Calculated properties

HgMg2O4Zn (space group Amm2, #38), neutral zinc vacancy, 32-site supercell / r2SCAN meta-GGA / average outward relaxation of the first-neighbor shell around the defect 0.617 angstrom / largest displacement magnitude among host-lattice atoms 1.278 angstrom
Al3As2In2Sb3 (space group Cm, #8), neutral arsenic-on-indium antisite (next to 4 Sb), 30-site supercell / r2SCAN meta-GGA / average outward relaxation of the first-neighbor shell around the defect -0.024 angstrom / largest displacement magnitude among host-lattice atoms 0.158 angstrom
ordered Ge0.4Sn0.6 (space group C2/m, #12), neutral germanium-on-tin antisite (next to 3 Ge and 1 Sn), 30-site supercell / r2SCAN meta-GGA / average outward relaxation of the first-neighbor shell around the defect -0.134 angstrom / largest displacement magnitude among host-lattice atoms 0.156 angstrom
C3HfTa2 (space group P-3m1, #164), neutral tantalum vacancy (site 2 of 3), 48-site supercell / DFT (PBEsol) / average outward relaxation of the first-neighbor shell around the defect 0.038 angstrom / largest displacement magnitude among host-lattice atoms 0.072 angstrom
CdMgSSe (space group P3m1, #156), neutral magnesium vacancy, 36-site supercell / r2SCAN meta-GGA / average outward relaxation of the first-neighbor shell around the defect 0.034 angstrom / largest displacement magnitude among host-lattice atoms 0.262 angstrom
CaCuF4 (space group I4/mcm, #140), neutral copper vacancy, 24-site supercell / DFT (PBE) / average outward relaxation of the first-neighbor shell around the defect 0.151 angstrom / largest displacement magnitude among host-lattice atoms 0.629 angstrom
Si5C4Ge (space group I-4), neutral Ge-on-Si antisite (4-fold site), 40-atom cell / DFT (PBE) / average outward relaxation of the first-neighbor shell around the defect 0.083 angstrom / largest displacement magnitude among host-lattice atoms 0.083 angstrom
AsLiMn (space group P4/nmm, #129), neutral lithium-on-arsenic antisite, 24-site supercell / DFT (PBEsol) / average outward relaxation of the first-neighbor shell around the defect 0.041 angstrom / largest displacement magnitude among host-lattice atoms 0.186 angstrom